At the r2SCAN+rVV10 level, tetrakis(dimethylamido)hafnium adsorbed on a full inhibitor layer of CF3C2H4SH (bound by CF3C2H4SH → C3H4SF3* + ½ H2; 6.1 per nm²), less one molecule per cell, on bare W(110) slab (1.48 nm² cell) (remark: the reference layer relaxed to a lower form) shows a nearest-neighbor distance from the molecule's H to inhibitor F of 2.44 Å, a precursor Hf height relative to the top of the undisturbed layer (highest heavy atom) of 3.0 Å and a net Bader charge on the adsorbed molecule of 0.20 e.